{"formula": "MoO adsorbed on (112)-oriented, Si-terminated tetragonal MoSi₂ after predeposition of 16.9 Si atoms per nm²", "case": "simulation cell of 1.24 nm² in the surface plane", "xc": "rev-vdW-DF2", "remark": "the surface itself rearranges; the layer rearranges into a lower form than its reference; the layer has a lower arrangement that the search missed", "shortest interfacial Mo–Si bond, adsorbate Mo to surface Si [Å]": 2.45, "shortest interfacial O–Si bond, adsorbate O to surface Si [Å]": 1.65, "intra-adsorbate Mo–O bond length [Å]": 2.08}
{"formula": "MoCl3 adsorbed on Si-terminated Mo5Si3(110)", "xc": "rev-vdW-DF2", "shortest interfacial Mo–Si bond, adsorbate Mo to surface Si [Å]": 2.43, "shortest Mo_ads–Mo_surf distance [Å]": 2.94, "shortest interfacial Cl–Mo bond, adsorbate Cl to surface Mo [Å]": 2.47, "max. Mo-Cl bond length (adsorbate) [Å]": 2.85}